Calculated properties

sapphire (aluminum(III) oxide), substitutional La impurity at the Al site
functional: r2SCAN with HSE06 band edges
no-phonon line energy for electron trapping by the defect in charge state +1: 6.59 eV
relaxation energy for electron capture in charge state +1: 1.49 eV
mean phonon energy Eph for capture of an electron by the +1 charge state: 89 meV
lower-bound Huang-Rhys factor for capture of an electron by the defect with charge +1: 16.7
classical CC-diagram barrier to nonradiative electron trapping by a defect of charge +1: 4.38 eV
Eem (radiative e⁻ capture, initial charge +1): 5.10 eV

Cd₇HgTe₈ (space group F4̄3m, No. 216), Te on the Cd site, site 24g at 0.0 0.25 0.25
functional: HSE
remark: further charges may be stable
no-phonon line energy for electron trapping by the defect in charge state +1: 0.87 eV
relaxation energy for electron capture in charge state +1: 0.39 eV
mean phonon energy Eph for capture of an electron by the +1 charge state: 15 meV
lower-bound Huang-Rhys factor for capture of an electron by the defect with charge +1: 26.6
classical CC-diagram barrier to nonradiative electron trapping by a defect of charge +1: 0.14 eV
Eem (radiative e⁻ capture, initial charge +1): 0.48 eV

smirnite (Bi₂O₅Te), vacancy on the Bi sublattice, site 4c at 0.38 0.25 0.48
functional: r2SCAN+rVV10 with HSE06 band edges
remark: further charges may be stable
no-phonon line energy for electron trapping by the defect in charge state +1: 1.91 eV
relaxation energy for electron capture in charge state +1: 1.64 eV
mean phonon energy Eph for capture of an electron by the +1 charge state: 74 meV
classical CC-diagram barrier to nonradiative electron trapping by a defect of charge +1: 0.01 eV

SrTaF7 (space group P21/m), F vacancy, site 2e at 0.65 0.25 0.05
functional: r2SCAN with HSE06 band edges
remark: further charges may be stable
zero-phonon transition energy for hole capture by the q = 0 defect: 6.43 eV
lattice reorganization energy λ (h⁺ capture, initial q = 0): 1.68 eV
mean phonon energy ħω for hole capture at q = 0: 61 meV
S (Huang–Rhys, lower bound) for h⁺ capture at q = 0: 27.5
crossing-point barrier for nonradiative multiphonon hole capture by the center in charge state 0: 3.36 eV
emission maximum assuming radiative hole capture by a center of charge 0: 4.75 eV